DFT (r2SCAN) gives Ba3Rh2Sn4 [C2/m] an absorption of a small sphere in water (400 to 700 nm) of 18 μm²/μm³ and an absorption of a small sphere in water (700 to 1350 nm) of 7.1 μm²/μm³.